Computed values

Task: estimate the r2SCAN+rVV10 result for F$_2$ on dehydrated amorphous SiO$_2$ with strained, exposed Si and 1.4 free OH/nm² (coverage 0.69 per nm², reacted: split into 2 × F (on Si), 1 F-F bond opened) (remark: this method missed its lab check; one small patch, and a learned potential made the glass; the surface is metastable, as it has a lower form; other products may be lower).
Answer: reactive adsorption energy from the gas (negative if exothermic) -6.23 eV

Task: estimate the r2SCAN+rVV10 result for ZnEt2 adsorbed on bare GaN(10-10) (coverage 0.55 per nm², reacted: split into ZnC2H5 (on N) and C2H5 (on Ga), 1 Zn-C bond opened) (remark: not checked against measurements; other products may be lower).
Answer: reactive adsorption energy from the gas (negative if exothermic) -2.83 eV

Q: What does RPBE-D3//r2SCAN+rVV10 give for EtSH adsorbed on bare monoclinic HfO2(001) (coverage 0.95 per nm², reacted: split into C2H5S (on Hf) and H (on O), 1 S-H bond opened) (remark: not checked against measurements; the surface is metastable, as it has a lower form; other products may be lower)?
A: The reactive adsorption energy from the gas (negative if exothermic) is -1.49 eV.

Task: estimate the rev-vdW-DF2//r2SCAN+rVV10 result for SF$_6$ on Si(100)-(2×1) bearing an OH–H pair on every dimer in the same-side (non-alternating) arrangement along the row (coverage 0.85 per nm², reacted: split into SF4 (unbound) and 2 × F (on Si), 2 S-F bonds opened) (remark: not checked against measurements; other products may be lower).
Answer: reactive adsorption energy from the gas (negative if exothermic) -4.10 eV

Q: What does vdW-DF2 give for GeH$_4$ on clean Cu(111) (coverage 1.14 per nm², reacted: split into GeH3 (on Cu) and H (on Cu), 1 Ge-H bond opened) (remark: the same calculation in r2SCAN+rVV10 missed its lab check; other products may be lower)?
A: The reactive adsorption energy from the gas (negative if exothermic) is -0.06 eV.

Q: What does rev-vdW-DF2 give for EtSH adsorbed on bare θ-TaN(0001), ending in Ta (coverage 1.12 per nm², reacted: split into C2H5 (on Ta), S (on Ta) and H (on Ta), 1 S-C and 1 S-H bonds opened) (remark: the same calculation in r2SCAN+rVV10 missed its lab check; the surface is metastable, as it has a lower form; other products may be lower)?
A: The reactive adsorption energy from the gas (negative if exothermic) is -6.11 eV.

Task: estimate the HSE06-D3//r2SCAN+rVV10 result for SiH$_2$Cl$_2$ on an initially clean (100) surface of Si$_{0.5}$Ge$_{0.5}$ with tilted (buckled) dimers in a p(2×2) arrangement (coverage 0.82 per nm², reacted: split into SiH2Cl (on Ge) and Cl (on Si), 1 Si-Cl bond opened) (remark: the same calculation in r2SCAN+rVV10 missed its lab check; one random arrangement of the alloy; other products may be lower).
Answer: reactive adsorption energy from the gas (negative if exothermic) -2.20 eV

Task: estimate the rev-vdW-DF2 result for NF$_3$ on clean Mo(110) (coverage 0.89 per nm², reacted: split into N (on Mo) and 3 × F (on Mo), 3 F-N bonds opened) (remark: the same calculation in r2SCAN+rVV10 missed its lab check; other products may be lower).
Answer: reactive adsorption energy from the gas (negative if exothermic) -11.91 eV

Q: What does vdW-DF2 give for SiCl4 adsorbed on bare NiAl(110) (coverage 1.08 per nm², reacted: split into SiCl3 (on Al and Ni) and Cl (on Al and Ni), 1 Si-Cl bond opened) (remark: the same calculation in r2SCAN+rVV10 missed its lab check; other products may be lower)?
A: The reactive adsorption energy from the gas (negative if exothermic) is -0.86 eV.

Q: What does r2SCAN+rVV10 give for O3 adsorbed on bare Co(0001) (coverage 1.19 per nm², reacted: split into 3 × O (on Co), 2 O-O bonds opened) (remark: this method missed its lab check; other products may be lower)?
A: The reactive adsorption energy from the gas (negative if exothermic) is -10.23 eV.

Task: estimate the ωB97M-V//r2SCAN+rVV10 result for hexafluoroacetylacetone (enol) adsorbed on bare bixbyite Y2O3(111) (coverage 0.52 per nm², reacted: split into C5HO2F6 (on Y) and H (on O), 1 O-H bond opened) (remark: not checked against measurements; other products may be lower).
Answer: reactive adsorption energy from the gas (negative if exothermic) -4.12 eV

Q: What does RPBE-D3//r2SCAN+rVV10 give for N adsorbed on Ge(100)-(2×1):H, one H per dimer atom (coverage 0.78 per nm², reacted: NH (with H from the surface, on Ge)) (remark: not checked against measurements; other products may be lower)?
A: The reactive adsorption energy from the gas (negative if exothermic) is -3.90 eV.

Task: estimate the r2SCAN+rVV10 result for HfCp2Cl2 adsorbed on bare monoclinic WO3(001) (coverage 0.92 per nm², reacted: split into HfC10H10Cl (on O and W) and Cl (on W), 1 Hf-Cl bond opened) (remark: not checked against measurements; other products may be lower).
Answer: reactive adsorption energy from the gas (negative if exothermic) -1.66 eV

Task: estimate the r2SCAN+rVV10 result for F$_2$ on fluorinated β-Ga$_2$O$_3$(010) (2.9 terminal F and 8.7 bridging F per nm²) (coverage 0.73 per nm², reacted: split into F (on O) and F (on Ga), 1 F-F bond opened) (remark: not checked against measurements; the surface is metastable, as it has a lower form; other products may be lower).
Answer: reactive adsorption energy from the gas (negative if exothermic) -1.56 eV

Q: What does rev-vdW-DF2 give for SiH$_3$Cl/(2×2)-O/Ir(111) with a quarter monolayer of fcc-site O (coverage 0.98 per nm², reacted: split into SiCl (on Ir and O), 2 × H (on Ir) and OH (with O from the surface, unbound), 3 Si-H bonds opened) (remark: not checked against measurements; other products may be lower)?
A: The reactive adsorption energy from the gas (negative if exothermic) is -3.99 eV.

Q: What does RPBE-D3//r2SCAN+rVV10 give for chlorotrimethylsilane on the bare MgO(100) surface (coverage 0.71 per nm², reacted: split into SiC3H9 (on O) and Cl (on Mg), 1 Si-Cl bond opened) (remark: not checked against measurements; other products may be lower)?
A: The reactive adsorption energy from the gas (negative if exothermic) is -1.17 eV.